With EAM (force field), we obtain for FePtPd in No. 44 a lowest optical phonon at the zone centre (negative if imaginary) of 104.5 cm⁻¹.

With MACE-MPA-0 (machine-learned potential), we obtain for ordered Mg0.5Zn0.5CuO2 in No. 6 a volume of 12 Å³ per atom.

Calculations on ZrTi2 in No. 191 ((0001) biaxial strain, ε∥ = +1.5%, ε⊥ = 0) with GGA-PBEsol yield a mean distance to the nearest neighbour of 2.809 Å, a shortest distance from Ti to its first shell of neighbours of 2.727 Å and a longest distance from Ti to its first shell of neighbours of 3.106 Å.

With GGA-PBE, we obtain for Ba2ZrHfO6 in P4/mmm a volume of 15 Å³ per atom.

Calculations on ordered Hg0.5Zn0.5S in No. 160 (+3% isotropic strain within the (0001) plane) with Stillinger-Weber (force field) yield a lowest optical phonon at the zone centre (negative if imaginary) of 78.48 cm⁻¹.

With GGA-PBEsol, we obtain for Ga3As2Sb in No. 8 a volume of 25 Å³ per atom.

With PET-OMAD-S (machine-learned potential), we obtain for Ta5TiC3Si3 in No. 8 (-2.25% isotropic strain within the (001) plane) an energy relative to the unstrained cell of 14.48 meV/atom and a mean in-plane stress, positive in tension of -7.088 GPa.

Calculations on zinc-blende BeS in F-43m (-3% uniaxial strain along [001], other dimensions held) with r²SCAN yield a hole mass (harmonic mean over directions) of 0.452 m_e, an energy relative to the unstrained cell of 6.827 meV/atom and a uniaxial stress, positive in tension of -5.105 GPa.